Task: estimate the r2SCAN meta-GGA result for a neutral vacant Se site (VSe) in hexagonal In2Se (space group P63/mmc, no. 194) (supercell of 24 atoms).
Answer: near-Fermi-level density of states (DOS, window half-width ≈ 0.4 eV) 0.320 states/eV per atom